free-standing Hf₀.₅Zr₀.₅O₂ slab (parent phase: monoclinic P21/c, orientation: (011), cation layers: 8), Hf/Zr alternating plane by plane, coverage of 3 added O (as peroxide) per 38 Å² on each face; PBEsol on r2SCAN+rVV10 geometries (remark: not checked against measurements); surface energy (mean of both faces, relative to the crystal and free O2 at 0 K) 2.05 J/m²; energy relative to the bulk monoclinic (P21/c) phase and free O2 at 0 K 600.8 meV per cation; energy change from the bare film (per O added as a peroxide, taking up O2, negative if favorable) 0.383 eV; magnitude of the difference between its faces' vacuum levels 0.76 eV